First-principles data

Cu₂CdO₄ (I4₁/a, #88) | LDA | elastic stiffness c13: 120.3 GPa | elastic stiffness c33: 339.3 GPa | elastic stiffness c44: 58.34 GPa | ν (Hill average): 0.344
Sr₂TeBr₂ (R-3m, #166) | rVV10 | elastic stiffness c13: 13.61 GPa | elastic stiffness c33: 23.45 GPa | elastic stiffness c44: 9.48 GPa | ν (Hill average): 0.285
ZrCrGe (P-62m) | PBEsol | elastic stiffness c13: 110.7 GPa | elastic stiffness c33: 187.0 GPa | elastic stiffness c44: 117.8 GPa | maximum atom-resolved spin moment: 1.786 μB | ν (Hill average): 0.252 | speed of sound (longitudinal, polycrystalline): 5.998 km s⁻¹
ScIn2Ga3N6 (P3m1) | PBEsol | elastic stiffness c13: 102.0 GPa | elastic stiffness c33: 274.4 GPa | elastic stiffness c44: 53.72 GPa | ν (Hill average): 0.315
MoAlN₂ (P3m1, #156) | PBEsol | elastic stiffness c13: 168.7 GPa | elastic stiffness c33: 519.7 GPa | elastic stiffness c44: 60.00 GPa | ν (Hill average): 0.345 | speed of sound (longitudinal, polycrystalline): 7.627 km s⁻¹ | vt (polycrystal): 3.713 km s⁻¹
BaPdP (P-6m2, #187) | PBEsol | elastic stiffness c13: 42.14 GPa | elastic stiffness c33: 109.3 GPa | elastic stiffness c44: 28.22 GPa | ν (Hill average): 0.337 | speed of sound (longitudinal, polycrystalline): 4.200 km s⁻¹ | vt (polycrystal): 2.082 km s⁻¹
RbMgSb (P4/nmm, #129) | LDA | elastic stiffness c13: 15.90 GPa | elastic stiffness c33: 38.53 GPa | elastic stiffness c44: 9.80 GPa | ν (Hill average): 0.260 | speed of sound (longitudinal, polycrystalline): 3.356 km s⁻¹ | vt (polycrystal): 1.912 km s⁻¹
Ti₃IrCo₂ (P-3m1, #164) | PBEsol | elastic stiffness c13: 141.7 GPa | elastic stiffness c33: 306.0 GPa | elastic stiffness c44: 62.64 GPa | maximum atom-resolved spin moment: 1.192 μB | ν (Hill average): 0.344 | speed of sound (longitudinal, polycrystalline): 5.586 km s⁻¹
CaMgYZn (P4mm, #99) | PBEsol | elastic stiffness c13: 33.38 GPa | elastic stiffness c33: 43.48 GPa | elastic stiffness c44: 36.49 GPa | ν (Hill average): 0.268 | speed of sound (longitudinal, polycrystalline): 4.366 km s⁻¹ | vt (polycrystal): 2.458 km s⁻¹
Fe₃Co (P4/nmm, #129) | PBEsol | elastic stiffness c13: 158.7 GPa | elastic stiffness c33: 282.8 GPa | elastic stiffness c44: 131.1 GPa | maximum atom-resolved spin moment: 2.622 μB | ν (Hill average): 0.291 | speed of sound (longitudinal, polycrystalline): 6.285 km s⁻¹
Y₂Co₂Ga (P4/mbm, #127) | PBEsol | elastic stiffness c13: 81.70 GPa | elastic stiffness c33: 131.3 GPa | elastic stiffness c44: 55.08 GPa | highest Gamma-point phonon wavenumber of the calculated cell: 255.6 cm^-1 | maximum atom-resolved spin moment: 0.417 μB | ν (Hill average): 0.318
MoFe4 (I4/m) | PBEsol | elastic stiffness c13: 193.2 GPa | elastic stiffness c33: 309.5 GPa | elastic stiffness c44: 133.3 GPa | maximum atom-resolved spin moment: 2.183 μB | ν (Hill average): 0.315 | speed of sound (longitudinal, polycrystalline): 6.342 km s⁻¹
Co₇Pd₃ (P-6m2, #187) | PBEsol | elastic stiffness c13: 134.4 GPa | elastic stiffness c33: 393.6 GPa | elastic stiffness c44: 78.72 GPa | maximum atom-resolved spin moment: 1.893 μB | ν (Hill average): 0.314
CoNi₄ (I4/m, #87) | r2SCAN | elastic stiffness c13: 178.6 GPa | elastic stiffness c33: 278.6 GPa | elastic stiffness c44: 150.2 GPa | maximum atom-resolved spin moment: 1.999 μB | ν (Hill average): 0.301 | speed of sound (longitudinal, polycrystalline): 6.179 km s⁻¹
TaMoN₂ (P-3m1, #164) | PBEsol | elastic stiffness c13: 207.7 GPa | elastic stiffness c33: 823.6 GPa | elastic stiffness c44: 288.0 GPa | ν (Hill average): 0.240 | speed of sound (longitudinal, polycrystalline): 7.359 km s⁻¹ | vt (polycrystal): 4.303 km s⁻¹
MnFeHfSi2 (I-4m2) | PBEsol | elastic stiffness c13: 138.0 GPa | elastic stiffness c33: 291.5 GPa | elastic stiffness c44: 98.00 GPa | maximum atom-resolved spin moment: 1.906 μB | ν (Hill average): 0.305 | speed of sound (longitudinal, polycrystalline): 6.003 km s⁻¹
PdNi₅ (P-3m1, #164) | PBEsol | elastic stiffness c13: 131.9 GPa | elastic stiffness c33: 395.8 GPa | elastic stiffness c44: 86.16 GPa | maximum atom-resolved spin moment: 0.706 μB | ν (Hill average): 0.307
Co₃Pt₅ (P4/mmm, #123) | PBEsol | elastic stiffness c13: 197.6 GPa | elastic stiffness c33: 359.1 GPa | elastic stiffness c44: 133.0 GPa | maximum atom-resolved spin moment: 1.984 μB | ν (Hill average): 0.303 | speed of sound (longitudinal, polycrystalline): 4.863 km s⁻¹
Ba₂AuCu (R3m, #160) | PBEsol | elastic stiffness c13: 8.51 GPa | elastic stiffness c33: 21.72 GPa | elastic stiffness c44: 4.53 GPa | ν (Hill average): 0.314 | speed of sound (longitudinal, polycrystalline): 2.225 km s⁻¹ | vt (polycrystal): 1.158 km s⁻¹
Ni₇Cu₂ (P-62m, #189) | PBEsol | elastic stiffness c13: 120.5 GPa | elastic stiffness c33: 389.1 GPa | elastic stiffness c44: 36.79 GPa | maximum atom-resolved spin moment: 0.685 μB | ν (Hill average): 0.360 | speed of sound (longitudinal, polycrystalline): 5.656 km s⁻¹
Na2Nb2Se3S (P3m1) | PBEsol | elastic stiffness c13: 36.16 GPa | elastic stiffness c33: 120.6 GPa | elastic stiffness c44: 37.99 GPa | ν (Hill average): 0.238 | speed of sound (longitudinal, polycrystalline): 4.933 km s⁻¹ | vt (polycrystal): 2.891 km s⁻¹
Sr3Al2MoO9 (P-3m1) | PBEsol | elastic stiffness c13: 84.11 GPa | elastic stiffness c33: 340.3 GPa | elastic stiffness c44: 95.55 GPa | ν (Hill average): 0.242
ordered Cd₀.₆Zn₀.₄Se₀.₂Te₀.₈ (R3m, #160) | PBEsol | elastic stiffness c13: 30.57 GPa | elastic stiffness c33: 80.88 GPa | elastic stiffness c44: 15.28 GPa | ν (Hill average): 0.331 | speed of sound (longitudinal, polycrystalline): 3.466 km s⁻¹ | vt (polycrystal): 1.740 km s⁻¹
HfFe₂Al (P4/mmm, #123) | PBEsol | elastic stiffness c13: 131.5 GPa | elastic stiffness c33: 268.0 GPa | elastic stiffness c44: 100.5 GPa | maximum atom-resolved spin moment: 0.478 μB | ν (Hill average): 0.281
WTi2O6 (P-31m) | PBEsol | elastic stiffness c13: 189.2 GPa | elastic stiffness c33: 321.4 GPa | elastic stiffness c44: 150.3 GPa | maximum atom-resolved spin moment: 0.438 μB | ν (Hill average): 0.294 | speed of sound (longitudinal, polycrystalline): 7.841 km s⁻¹
ScHfRhZn (P4mm, #99) | PBEsol | elastic stiffness c13: 101.7 GPa | elastic stiffness c33: 158.4 GPa | elastic stiffness c44: 61.03 GPa | ν (Hill average): 0.346
Hf₄SnS₃Se₇ (P3m1, #156) | rVV10 | elastic stiffness c13: 11.99 GPa | elastic stiffness c33: 40.89 GPa | elastic stiffness c44: 9.78 GPa | ν (Hill average): 0.246
Te2As2Se (R-3m) | PBEsol+D3(BJ) | elastic stiffness c13: 44.56 GPa | elastic stiffness c33: 82.21 GPa | elastic stiffness c44: 53.28 GPa | ν (Hill average): 0.244
Co₃PdNi (R3m, #160) | PBEsol | elastic stiffness c13: 130.1 GPa | elastic stiffness c33: 410.1 GPa | elastic stiffness c44: 87.30 GPa | maximum atom-resolved spin moment: 1.801 μB | ν (Hill average): 0.299
Ba₃HfSn₂O₉ (P-3m1, #164) | PBEsol | elastic stiffness c13: 95.70 GPa | elastic stiffness c33: 282.8 GPa | elastic stiffness c44: 101.2 GPa | ν (Hill average): 0.243
SrRuAlO₆ (P312, #149) | PBEsol | elastic stiffness c13: 60.04 GPa | elastic stiffness c33: 110.8 GPa | elastic stiffness c44: 38.93 GPa | maximum atom-resolved spin moment: 0.481 μB | ν (Hill average): 0.325 | speed of sound (longitudinal, polycrystalline): 5.868 km s⁻¹
MnFe₂Pd₄Ni₅ (P4/mmm, #123) | PBEsol | elastic stiffness c13: 172.1 GPa | elastic stiffness c33: 272.7 GPa | elastic stiffness c44: 129.3 GPa | maximum atom-resolved spin moment: 3.292 μB | ν (Hill average): 0.306